interstitial H in amorphous Ga-Zn-O with an Ga/Zn atomic ratio of 2/1 (+1 charge state, OH with O bonded to Ga×2 (1.88/1.88 Å), d(H···O) = 1.61 Å to the next O) was studied in r2SCAN (remark: a learned potential made the glass; this method's wavenumbers just missed their lab check), where its harmonic O-H stretch wavenumber equals 2759 cm-1, its O-H bond length equals 1.015 Å and its Bader charge of H equals 0.65 e. interstitial H in loosely packed, low-density amorphous InGaZnO₄ (4.75 g/cm³) (total charge +1, hydroxyl O with neighbours Ga (1.92 Å) and In (2.15 Å), 2.43 Å between H and the next O) was studied in r2SCAN (remark: a learned potential made the glass; this method's wavenumbers just missed their lab check), where its harmonic O-H stretch wavenumber equals 3630 cm-1, its O-H bond length equals 0.973 Å and its Bader charge of H equals 0.63 e.